Calculated properties

crystal; case; functional; remark; net p spin on the atom (in its PAW sphere) [electrons]
m-HfO2; Cu–In complex (Cu_i–In_Hf), charge +1, spin 1/2, about C1 symmetry, nucleus: O with 1 Cu at 1.91 Å and 3 Hf at 2.13 to 2.20 Å, 1.91 Å from the atom with the most spin; HSE; -; 0.073
α-Al2O3; Si–Si complex (Si_Al–Si_Al), charge -1, spin 1/2, about C3 symmetry, nucleus: O with 1 Si at 1.79 Å and 3 Al at 1.85 to 2.03 Å, 1.79 Å from the atom with the most spin, mean of 3 alike; HSE; this charge is never the stable one; 0.049